First-principles data

| formula | case | theory | remark | energetically favoured charge state with E$_F$ at the top of the In$_{0.5}$Ga$_{0.5}$As valence band [e] | stable charge state at the CBM of In$_{0.5}$Ga$_{0.5}$As [e] |
|---|---|---|---|---|---|
| As replacing Ga near the interface between an Al$_2$O$_3$ overlayer and In$_{0.5}$Ga$_{0.5}$As(110) | In$_{0.5}$Ga$_{0.5}$As side of interface 2, 9.1 Å in, lower In$_{0.5}$Ga$_{0.5}$As (110) face against Al$_2$O$_3$, 4 As first neighbours | HISS | one site in one model; shallow levels aren't counted | 2 | 0.00 |